First-principles data

NH$_{2}$/NH-bearing a-Si$_{3}$N$_{4}$ + 0.9 HF(ads)/nm² in a rearranged geometry, surface area of 1.16 nm² per cell | r²SCAN+rVV10 (remark: a rebuilt layer, which a real surface needn't reach; from a provisional projection; one patch of a glass that a learned potential made) | baseline mean ICOHP per surviving N–Si back bond, prior to modification, surface N that goes on to bond 1 added H -8.20 eV | mean ICOHP per intact N–Si back bond in the modified surface, surface N carrying 1 added H -8.57 eV
W(110) (clean surface), reaction HfCl4 → HfCl3* + Cl* at a full inhibitor layer of diethyl sulfide (bound by Et2S → C2H5S* + C2H5*; 2.7 per nm²), less one molecule per cell,, A = 1.48 nm² per cell | r²SCAN+rVV10 (remark: not checked against measurements) | apparent barrier (transition state vs. separated reactants) -1.98 eV | ΔE‡ (from the adsorbed state) 0.41 eV | transition-state destabilization by the inhibitor (positive if raised), inhibited minus uninhibited surface at their respective best sites 1.04 eV | energy change of reaction from isolated reactants to adsorbed products -2.08 eV
H-saturated Si(001)-(2×1) surface, neutral Sn atom on Si's site, in-plane supercell area of 2.36 nm² | HSE06-D3(BJ)//r²SCAN+rVV10 (remark: its k-points omit Γ, so the gap may be too wide) | theoretical gap of the thin slab with its surface states (with Sn in the third atomic layer (between the dimer rows)) 1.78 eV | highest occupied level of the slab (with Sn in the third atomic layer (between the dimer rows), relative to vacuum) -5.23 eV | lowest unoccupied level of the slab (with Sn in the third atomic layer (between the dimer rows), relative to vacuum) -3.45 eV | theoretical gap of the thin slab with its surface states (with Sn in the third atomic layer (under a dimer row)) 1.77 eV | highest occupied level of the slab (with Sn in the third atomic layer (under a dimer row), relative to vacuum) -5.25 eV | lowest unoccupied level of the slab (with Sn in the third atomic layer (under a dimer row), relative to vacuum) -3.48 eV
oxidation of the Si-Si bond in the silicon cluster model Si(OH)$_{3}$-SiH$_{3}$ by Br$_{2}$ in aqueous solution, single-step oxidation in 1 M etchant, 3 extra water molecules treated explicitly | ωB97M-V/C-PCM//B3LYP-D4 (remark: this method missed its lab check) | effective activation Gibbs energy at 25 °C (maximum rise above the lowest preceding minimum, reactants included) 82.2 kJ/mol | common logarithm of the transition-state theory (TST) rate per bond per second in 1 molar etchant at 25 °C -1.6
gaseous Fe(CO)4⁻, doublet, anion of: tetracarbonyliron | ωB97X-D3(BJ) | smallest iron–carbon internuclear separation (central atom to ligand) 1.769 Å | longest centre–ligand distance r$_{max}$(Fe–C) 1.781 Å | smallest C–Fe–C valence angle 98 degrees | widest angle at iron between two Fe–C bonds 118 degrees
AlN(0001), with NH2 on three in four of the top Al atoms and NH3 on the rest, reaction N-H* + MoOF4 → N-MoOF3* + HF, 1.00 nm² cell, gas at 10 Pa | transition-state theory on rev-vdW-DF2//r²SCAN+rVV10 (remark: this method missed its lab check on sticking probabilities; an unconfirmed saddle; other bonds change too; the polar slab has an unscreened field; the saddle may be that of another motion; with estimated vibrations) | log10 of the rate constant of the reverse reaction in s⁻¹ at 250 °C 3.8 | log10 of the reaction probability per surface collision at 250 °C -3.0
bare Ru(0001), surface Ru atom (bonded to 9 Ru, and to O of the adsorbate; 0.1 Å above the adsorbate-free surface's top heavy atom; one of 4 alike) beside the adsorbed product of the step MoO2Cl2 → MoOCl2* + O*, coverage 0.99 per nm² | PBEsol ΔSCF on r²SCAN+rVV10 geometries (remark: its lab check passed, but had no case like this; the product may have lower forms) | Fermi-referenced Ru 3d5/2 XPS binding energy calibrated to a single measured peak 279.92 eV | XPS chemical shift of Ru 3d5/2 from the substrate component -0.08 eV
transition state in the aqueous cleavage of the Si-Ge bond of SiH2(GeH3)-GeH3 (a cluster model of SiGe) by HF with HCl, 3 further explicit waters, etchant at 1 mol/L, its parts already together, direct path with no adduct; at this point: Si-F forms, Si-Ge breaks and 3 H transfers | ωB97M-V/SMD//B3LYP-D4 | WBI(Si–Ge_leaving) 0.51 | IAO-derived charge of the silicon center 0.72 e | intrinsic atomic orbital (IAO) charge of the departing germanium -0.18 e | Wiberg bond index of the forming Si–F bond 0.41
wurtzite-structure Al$_{0.75}$Sc$_{0.25}$N with 8.33% of its cation sites occupied by Ga, (0001) thin film, 0% epitaxial strain, one Al$_{32}$Sc$_{12}$Ga$_{4}$N$_{48}$ SQS supercell, lowest unconstrained path found for ferroelectric switching of 48 f.u. | r²SCAN+rVV10 (remark: not checked against measurements) | ferroelectric switching barrier 76.9 meV per formula unit
bare Co(0001) slab, surface Co atom (bonded to 9 Co, and to Br of the adsorbate; 0.1 Å above the adsorbate-free surface's top heavy atom; one of 3 alike) beside reacted HBr (split into Br (on Co) and H (on Co)), adsorbate coverage of 1.19 per nm² | r²SCAN ΔSCF on r²SCAN+rVV10 geometries (remark: its calibration, in a metal, may not carry over; other products may be lower; about the mean of a spin-split line) | Fermi-referenced Co 2p3/2 XPS binding energy calibrated to a single measured peak 778.27 eV
bcc W(110) / MnP-type PtSi(010) junction, bottom layer named first, 14:3 surface-cell coincidence, residual strain ≤ 1.8%, close-packed rows at 6° to those of the preceding crystal | PBEsol + SOC + Landauer transport (remark: the same calculation in r2SCAN missed its lab check on sharp joins of pure metals; an idealized interface; a lower structure may exist) | specific resistance 3.23 fΩ m² | average probability that an electron coming from the lower W is reflected 73.9 % | ⟨R⟩ from the top PtSi side 51.5 % | G/A (Landauer) 0.1940 ×10¹⁵ S/m²
wet-chemical oxidation of the Ge-Ge bond in a Ge(GeH$_{3}$)(OH)$_{2}$-GeH$_{3}$ cluster representing germanium by aqueous ClO⁻, 3 additional explicit water molecules, 1 M etchant, stepwise oxidation | ωB97M-V/SMD//B3LYP-D4 (remark: this method missed its lab check) | ΔG of the reactant complex vs. separated reactants (25 °C) 22.4 kJ/mol | first transition-state free energy referenced to the reactants at infinite separation (germanium–oxygen bond formation, 25 °C) 39.4 kJ/mol | Gibbs free energy change for forming the intermediate adduct from the separated reactants at 25 °C 35.9 kJ/mol | Gibbs energy of the second transition state relative to the separated reactants (Ge-O forms, Ge-Ge breaks and O-Cl breaks, 25 °C) 85.4 kJ/mol | ΔG of the product complex vs. separated reactants (25 °C) -344.8 kJ/mol
a-InGaZnO$_{4}$ at a low density of 5.24 g/cm³, O atom (neighbours Ga at 1.85 Å (which has 4 O), Zn at 1.91 Å (3 O), Zn at 2.06 Å (4 O), Zn at 2.08 Å (3 O); 3.04 Å from the defect) at an O vacancy (charge 0; the missing O was bonded to 1 Ga and 3 Zn; nearest metals Ga at 1.6 Å, Zn at 1.7 Å, Zn at 2.5 Å, Zn at 2.6 Å and Zn at 3.7 Å) | HSE06 on r²SCAN geometries (remark: such values missed their lab check; a learned potential made the glass) | oxygen-17 quadrupolar coupling C_Q 2.52 MHz | EFG asymmetry parameter η 0.77
4H-SiC (space group P63mc), Fe on Si's site, 4H polytype, charge 0, spin 2, on the hexagonal site of Si, about Cs symmetry, nucleus: Si with 4 C at 1.88 to 1.90 Å, 3.07 Å from the atom with the most spin, mean of 2 alike | DD-PBE0 on HSE06 geometries | local spin population from Voronoi analysis 0.008 electrons
gas-phase reaction SbH2(NEtMe) → SbH + HNEtMe | r²SCAN-D4//PBE0-D3(BJ) (remark: not checked against measurements; the products need a change of spin) | single-step enthalpy barrier at 298 K 149.8 kJ/mol
Si-rich antiphase boundary on (1 1 1) with displacement vector 1/2[1 0 0] in fluorite CoSi2 | DFT (r2SCAN) | maximum interstitial hole radius, hole centre to nearest atom centre 2.30 Å
gas-phase dissociative electron attachment e⁻ + SiMe3(OH) → SiMe3 + OH⁻ | PBE0-D3(BJ)//ωB97X-D3(BJ) (remark: not checked against measurements) | thermochemical threshold at 0 K 3.77 eV
clean NiAl(110) surface, Al atom (bonded to O and 2 C, and to Ni of the surface) of intact adsorbed AlMe2(OiPr), adsorbate coverage of 1.08 per nm² | r²SCAN+rVV10 | length of the Al–O bond 1.86 Å | d$_{min}$(Al–C) 1.97 Å | maximum bond distance r$_{max}$(Al–C) 1.98 Å | adsorbate–surface Al–Ni bond length 2.57 Å | Δz above the uppermost heavy atom of the adsorbate-free surface 2.3 Å
H$_{2}$Se adsorbate on a clean TiN(100) substrate, molecular adsorbate, areal density 0.86 nm⁻² | r²SCAN+rVV10 (remark: the program warned about an electronic state) | shortest adsorbate–surface Se–Ti distance 2.81 Å | largest-magnitude change in Se-H bond length on adsorption (signed) 0.009 Å
rocksalt-structured MgO/BeO superlattice with (110) interfaces, alternating slabs of 5 and 1 cation planes, mechanically free, Pm | DD-PBE0 on r²SCAN+rVV10 geometries (remark: not checked against measurements) | theoretical band gap E$_{g}$ 8.1 eV
(Ca, F) co-doped rutile TiO$_{2}$ with 1 Ca replacing Ti and 2 F replacing O in 16 formula units, lowest-energy arrangement identified, unstressed, P1, a ≤ b in the ideal rutile setting, single-domain constant-strain response at 0 K | r²SCAN+rVV10 with PBEsol's Born charges and ε∞ (remark: this method missed its lab check; the rutile cell can't hold a distortion that may lower it; the cell is polar, so this may be a frozen ferroelectric's response; undoped rutile TiO2 comes out much too soft) | ΔD/(ε$_{0}$ ΔE) along c between E = ±1 MV/cm 244 | field-induced polarisation along c at 1 MV/cm, stiffer sense 20.03 μC/cm2 | stored energy per unit volume at 1 MV/cm applied along c in the stiffer sense 9.06 J/cm³ | induced polarization at 1 MV/cm in the softer direction along the c axis 23.03 μC/cm2 | c-axis energy storage density (ESD) at 1 MV/cm for the softer polarity 11.20 J/cm³
gas-phase addition Nb((CH3)3CN)(N(CH3)2)3 + SiH4 → NbH(SiH3NC(CH3)3)(N(CH3)2)3 | transition-state theory with Eckart tunneling on r²SCAN-D4//ωB97X-D3(BJ) (remark: not checked against measurements; may be far slower at low pressure) | decadic logarithm of the reaction rate constant in cm³ per molecule per second at 100 °C in the high-pressure limit -21.7 | decadic logarithm of the reaction rate constant in cm³ per molecule per second at 200 °C in the high-pressure limit -20.1 | decadic logarithm of the reaction rate constant in cm³ per molecule per second at 300 °C in the high-pressure limit -19.1 | decadic logarithm of the reaction rate constant in cm³ per molecule per second at 400 °C in the high-pressure limit -18.3
the gas-phase dissociative electron attachment e⁻ + SbO2Br → SbO2⁻ + Br | r²SCAN-D4//ωB97X-D3(BJ) (remark: not checked against measurements) | thermochemical threshold at 0 K -1.28 eV
O at the coincidence interface of Cu(111) with C-terminated 3C-SiC(-1-1-1), one solute atom per 0.72 nm², matched at 13:9 surface cells, rotated by 13.9°, SiC strained by -1.4% and -1.4% | RPBE (remark: not checked against measurements; an idealized interface, with no sites tried inside the SiC) | impurity segregation energy at the preferred site with respect to an interstitial position in bulk Cu (negative = exothermic) -1.12 eV
a 6-atom Ni cluster on monolayer MoSe2, unreacted with the surface | r²SCAN+rVV10 (remark: this method missed its lab check; the flat form isn't level) | energy of the heaped or upright form less the flat-lying form -1.04 eV
α-cristobalite SiO2(101) with 4.9 single silanols per nm², band of the Si-O stretch of OH bonded to Si (mixed with the bend of OH bonded to Si; motion of the slab's own bonds; 4 modes per cell) at the reacting site before the step O-H* + SiH2I2 → O-SiH2I* + HI, 1.6 nm² cell | DFT (PBEsol) | mean internuclear distance r of the bonds taking part in the stretch 1.641 Å
single hydrogen atom at an oxygen vacancy site in a-Ga$_{2}$O$_{3}$, H bound to a pair of Ga atoms at distances of 1.64 and 2.13 Å, q = -1, no O closer to H than the one at 2.48 Å | DFT (r2SCAN) (remark: a learned potential made the glass; this method's wavenumbers just missed their lab check) | highest H vibrational frequency in the harmonic approximation 1586 cm^-1 | Bader net charge on hydrogen -0.50 e
amorphous ternary oxide containing indium and zinc in a mole ratio of 1 to 5, O atom (bonded to 1 In and 2 Zn; 3.67 Å from the defect) at interstitial H (charge -1; as a hydroxyl; nearest metals Zn at 2.4 Å, Zn at 2.5 Å, In at 2.6 Å, Zn at 2.7 Å and In at 2.9 Å) | DFT (r2SCAN) (remark: not checked against measurements; a learned potential made the glass; it may ionize in a larger cell; metals trap two of the electrons, and in HSE06 such forms are almost never as stable as charge +1; without the cell's charged background, about 0.2 eV higher per unit of positive charge; with the core hole its sign may differ) | initial-state oxygen 1s core-electron binding energy minus its mean value in the film without defects -0.31 eV | initial-state contribution to the O 1s binding energy shift, referenced to the same atom with no defect present -0.03 eV
unimolecular decomposition of GaBr$_{2}$(g) to GaBr(g) and Br(g) | r²SCAN-D4//ωB97X-D3(BJ) (remark: not checked against measurements) | bond dissociation energy at 0 K 1.80 eV
amorphous indium gallium zinc oxide with an atomic ratio of In:Ga:Zn = 3:1:2, Ga atom (bonded to 4 O; 2.34 Å from the defect) at interstitial H (charge -1; as H on metal; nearest metals Zn at 1.8 Å, In at 1.8 Å, Ga at 2.3 Å, Zn at 2.6 Å and In at 3.5 Å) | DFT (r2SCAN) (remark: such values missed their lab check; a learned potential made the glass; usually not the lowest form at this charge) | C_Q (e²qQ/h) of ⁷¹Ga 19.5 MHz | EFG asymmetry parameter η 0.70
amorphous In-Zn oxide (In:Zn = 1:3), Zn atom (bonded to 4 O; 3.52 Å from the defect) at an O vacancy holding one H (charge +1; as H on metal; the missing O was bonded to 1 In and 3 Zn; nearest metals Zn at 1.9 Å, Zn at 2.0 Å, In at 2.3 Å, Zn at 2.4 Å and Zn at 3.1 Å) | HSE06 on r²SCAN geometries (remark: such values missed their lab check; a learned potential made the glass) | C_Q(⁶⁷Zn) 21.3 MHz
gaseous Ir(Me-amd)⁻, doublet, rearranged, anion of: (N,N'-dimethylacetamidinato)iridium | ωB97M-V//ωB97X-D3(BJ) | quartet-state electronic energy with respect to the doublet state 0.15 eV